formula  symmetry  case  method  remark  result
the gas-phase reaction MoO2Br2 + Si(NH2)(OSiH3)3 → MoO2(NH2)Br + SiBr(OSiH3)3  -  second reactant: a molecular model of an amino group on oxide; surface modeled: silicon oxynitride  transition-state theory with Eckart tunneling on r2SCAN-D4//ωB97X-D3(BJ)  not checked against measurements; another of the model's groups binds in the highest saddle, which may lie too low  log10(k∞/cm³ molecule⁻¹ s⁻¹) at 100 °C -24.2; log10(k∞/cm³ molecule⁻¹ s⁻¹) at 200 °C -23.0; log10(k∞/cm³ molecule⁻¹ s⁻¹) at 300 °C -22.2; log10(k∞/cm³ molecule⁻¹ s⁻¹) at 400 °C -21.6
the third transition state in the aqueous cleavage of the Si-Ge bond of Si(SiH3)2(OH)-GeH3 (a cluster model of SiGe) by HF  -  3 further explicit waters, etchant at 1 mol/L, associative path; at this point: 2 H transfers  B3LYP-D4/C-PCM  -  length of the Si–Ge bond to the leaving group 4.167 Å; imaginary frequency (absolute value) 1147 cm⁻¹
SiH₂Br₂* → SiHBr₂* + H* on Mo(110)  -  -  harmonic transition-state theory on optB88-vdW//rev-vdW-DF2  the same calculation in rev-vdW-DF2 missed its lab check on barriers; it probably has a faster way to split; the saddle is mainly another motion than the bond's breaking; further bonds break past the saddle  log10 of the forward rate constant in s⁻¹ at 200 °C 12.2; log10 of the forward rate constant in s⁻¹ at 300 °C 12.3; log10 of the forward rate constant in s⁻¹ at 400 °C 12.4; log₁₀(k_−1/s⁻¹), reverse step, per site with θ = 1 for each reacting adsorbate, T = 300 °C 11.8; log10 of the reaction probability per gas-surface collision at 300 °C 0.0
cubic ZnSe (zinc selenide)  #216  Lomer dislocation, b = 1/2⟨110⟩, line direction ⟨110⟩, slip plane (001), lowest-energy core found, periodic dislocation dipole, core separation 19 Å  HSE06 on r2SCAN geometries  not checked against measurements; the crystal between the cell's cores is strongly sheared  E/L (core + elastic), Se/Zn core average 1.012 eV/Å
hexagonal intermetallic HfNiGa  #189  cell and coordinates from the r²SCAN meta-GGA  HSE06  -  Fermi velocity averaged over the Fermi surface 6.09 ×10⁵ m/s
CH₂CCCH₂CHC/Ir(211) adsorption system  -  -  rev-vdW-DF2  this method missed its lab check  E_form using CH₄ gas and H₂ gas as references 4.80 eV
amorphous indium gallium zinc oxide with an atomic ratio of In:Ga:Zn = 1:3:6  -  O atom (neighbours Ga at 1.93 Å (which has 4 O), Zn at 1.96 Å (3 O), Zn at 1.97 Å (4 O), In at 2.25 Å (6 O); 2.26 Å from the defect) at an O vacancy (charge 0; the missing O was bonded to 2 In, 1 Ga and 1 Zn; nearest metals Zn at 1.8 Å, In at 1.8 Å, Ga at 2.3 Å, In at 2.6 Å and Zn at 3.3 Å), broadened by 1 eV, energy scale aligned to the experimental peak of ZnO  r2SCAN with half a core hole  not checked against measurements; a learned potential made the glass; it may ionize in a larger cell  σ_peak (O K-edge absorption, 1st of 4 peaks) 0.96 Mb; σ_peak (O K-edge, 2nd of 4 peaks) 1.15 Mb; peak absorption cross section σ_peak at the oxygen K edge (3rd peak out of 4) 0.70 Mb; cross section at the 4th of 4 maxima in the O K-edge XANES 0.43 Mb
silicon nitride wet-etch step in which water, aided by NH₃, cleaves the Si-N bond of the model cluster Si(NHSiH₃)₂F-NHSiH₃ in aqueous solution  -  3 added explicit waters, c(etchant) = 1 mol/L, along the associative path  ωB97M-V/SMD//B3LYP-D4  this method missed its lab check; a lower path may exist; ωB97M-V's Si-N barriers are far below those from measured etch rates  ΔG‡ component at 25 °C from the electronic energy in vacuum -16.8 kJ/mol; implicit solvation term in ΔG‡ (25 °C) 6.1 kJ/mol; zero-point vibrational energy (ZPVE) contribution to the Gibbs energy of activation at 25 °C 6.5 kJ/mol; thermal enthalpy contribution to the Gibbs free energy of activation at 25 °C 1.3 kJ/mol; entropic barrier −TΔS‡ at 25 °C 51.9 kJ/mol
β-Si₃N₄(0001) with respective NH₂ and NH surface densities of 6.0 and 6.0 nm⁻²  -  reaction N-SiH(NMe2)2* + NH2 → N-Si(NMe2)2* + NH3 (hydrogen abstraction by a radical; following N-H* + SiH(NMe2)3 → N-SiH(NMe2)2* + HNMe2; the grafted Si is bonded to one NH of the surface), in-plane supercell area of 1.50 nm²  RPBE//r2SCAN+rVV10  not checked against measurements; no other adsorption site was searched  binding energy of the reactant to the surface (negative if bound) -0.04 eV
gas-phase reaction TaF5(PMe3) → TaF5 + PMe3  -  -  PBE0-D3(BJ)  not checked against measurements  ΔH_diss(298 K) of the bond 122.3 kJ/mol; reaction entropy ΔSr (298 K, 1 bar) 141 J/(mol K)
ZnO (zinc oxide)  -  Be_Zn defect, charge-neutral  PBEsol (partly with r2SCAN force constants) + T-matrix  not checked against measurements  phonon-scattering resonance frequency f_res 5.3 THz
Se–Rh pair (neutral atoms, isolated)  -  positive sign corresponds to δ+ on Rh, lowest electronic state obtained  scalar-relativistic r2SCAN  -  dipole moment μ at an interatomic distance of 0.7 Å -2.12 D; dipole moment μ at an interatomic distance of 0.8 Å -1.87 D; dipole moment μ at an interatomic distance of 0.9 Å -0.70 D; dipole moment μ at an interatomic distance of 1 Å -1.80 D; dipole moment μ at an interatomic distance of 1.1 Å -1.12 D; dipole moment μ at an interatomic distance of 1.2 Å -0.43 D